Calculated properties

diamond-cubic Ge, complex of Sn at a substitutional site and N at a substitutional site, at the measured lattice, charge +1, atom: Ge with 1 N at 2.09 Å and 3 Ge at 2.49 to 2.52 Å, 2.1 Å from the defect; HSE06 ΔSCF on r²SCAN geometries (remark: such values missed their lab check; one k-point can split like atoms by about 0.3 eV); binding-energy shift of the Ge 2p photoemission peak from its position in the defect-free material 0.89 eV